Calculated properties

Formula  Symmetry  Method  Pressure derivative of the average refractive index (dn/dP) [10⁻³ per GPa]  Maximum stress-optic constant C [per TPa]  Maximum M2 (longitudinal acoustic mode) [10⁻¹⁵ s³/kg]  Highest value of the Brillouin figure n⁷p²/(ρv) [10⁻⁹ m² s/kg]
Ca1 O4 Sc2  Pnma  r2SCAN  1.07  1.48  0.16  20.8